{"compound": "polar orthorhombic (Pca21) HfO₂ with Y on 6.25% of the cation sites and compensating vacancies on 1.56% of the O sites", "system": "(111) film at +1% biaxial strain, one quasi-random Hf30Y2O63 cell, uniform polarization reversal with the polar and spacer layers swapping roles", "method": "DFT-r2SCAN", "remark": "the same calculation in r2SCAN+rVV10 missed its lab check; another path to the same state is lower; real films switch at far lower fields", "theoretical intrinsic coercivity from the steepest slope of the polarization-reversal path, forward [MV/cm]": 13.9, "intrinsic switching field from the maximum slope of the energy path, backward [MV/cm]": 12.2}
{"compound": "polar orthorhombic (Pca21) ZrO2 with Sc on 12.5% of the cation sites and Mo on 6.25% of the cation sites", "system": "stress-free, one quasi-random Zr26Sc4Mo2O64 cell, uniform polarization reversal with oxygen crossing the cation planes, through Pbcm", "method": "r²SCAN+rVV10", "remark": "this method missed its lab check; real films switch at far lower fields", "theoretical intrinsic coercivity from the steepest slope of the polarization-reversal path, forward [MV/cm]": 14.7, "intrinsic switching field from the maximum slope of the energy path, backward [MV/cm]": 14.7}
{"compound": "ZnO (wurtzite), Hf content 4.17% of cation sites, compensating cation vacancies 4.17% of cation sites", "system": "stress-free, one quasi-random Zn44Hf2O48 cell, uniform polarization reversal through the layered hexagonal structure", "method": "DFT-PBEsol", "remark": "the same calculation in r2SCAN+rVV10 missed its lab check; real films switch at far lower fields", "theoretical intrinsic coercivity from the steepest slope of the polarization-reversal path, forward [MV/cm]": 12.9, "intrinsic switching field from the maximum slope of the energy path, backward [MV/cm]": 13.0}
{"compound": "polar orthorhombic (Pca21) HfO2 with Ca on 6.25% of the cation sites and W on 6.25% of the cation sites", "system": "stress-free, one quasi-random Hf28Ca2W2O64 cell, uniform polarization reversal through the tetragonal structure", "method": "DFT (LDA)", "remark": "the same calculation in r2SCAN+rVV10 missed its lab check; real films switch at far lower fields", "theoretical intrinsic coercivity from the steepest slope of the polarization-reversal path, forward [MV/cm]": 13.0, "intrinsic switching field from the maximum slope of the energy path, backward [MV/cm]": 15.0}